With r2SCAN, we obtain for VPt [Pm-3m] (on the lattice of TiPt) an extinction coefficient at 589 nm of 3.280.

With PBEsol, we obtain for trigonal YZn2O6 [P-31m] an extinction coefficient at 589 nm of 2.719 and an extinction coefficient at 193 nm of 0.292.

Calculations on W3CrO12 [I4mm] with EV93 (remark: doubtful) yield an extinction coefficient at 589 nm of 1.003.

Calculations on Ag2Bi2ZrO4Se2 [I4/mmm] (+0.75% biaxial strain in the (001) plane) with PBEsol (remark: doubtful) yield an extinction coefficient at 589 nm of 0.810.

With PBEsol, we obtain for hexagonal Hf3In [P6_3/mmc] (remark: doubtful: two programs disagree under PBEsol) an extinction coefficient at 589 nm of 2.722.

With r2SCAN, we obtain for orthorhombic CoPS (cobalt phosphosulphide) [Pca2_1] (remark: doubtful: two programs disagree under PBEsol) an extinction coefficient at 589 nm of 1.064.

Calculations on monoclinic HfPt2Se6 [C2/m] with r²SCAN+D3(BJ) (remark: doubtful) yield an extinction coefficient at 589 nm of 1.645.

Calculations on hexagonal Mn4GaC2As [P-6m2] (at 4.5 GPa) with PBEsol (remark: doubtful: two programs disagree under PBEsol) yield an extinction coefficient at 589 nm of 2.882.